Ti at the Σ7(321)[-111] symmetric tilt GB in bcc Mo, substitutional at Mo site, 1.08 solute atoms/nm² by PBEsol + Landauer transport (remark: the same calculation in r2SCAN missed its lab check on pure metals' clean boundaries; the solute hardly binds there; the solute's site lies off the boundary plane; may not be converged) → solute contribution to the specific grain boundary resistance 0.045 fΩ m², AR 0.783 fΩ m², R̄ 49.1 %, Landauer conductance per unit area 0.6272 ×10¹⁵ S/m²
gas-phase ion-pair formation e⁻ + HfF3(NMe2) → HfF3⁺ + NMe2⁻ + e⁻ by B2GP-PLYP-D3(BJ)//ωB97X-D3(BJ) (remark: not checked against measurements) → thermodynamic threshold energy at 0 K 11.78 eV